{"formula": "As1 Ga8 P7", "sg": "F-43m, no. 216", "case": "ε_biax = +1.5% in the (111) plane", "xc": "GGA-PBE", "remark": "doubtful", "strain normal to the (111) plane [%]": -0.576}
{"formula": "Cu1 O8 Rh4 Zn1", "sg": "F-43m, no. 216", "case": "ε_biax = -2.4% in the (111) plane", "xc": "GGA-PBE", "remark": "doubtful", "strain normal to the (111) plane [%]": 2.689}